Computed values

Compound	Symmetry	Theory	Formation energy [eV/atom]
LaHO<sub>2</sub>	P2<sub>1</sub>/m	MACE-MPA-0+D3(BJ) (machine-learned potential)	-2.83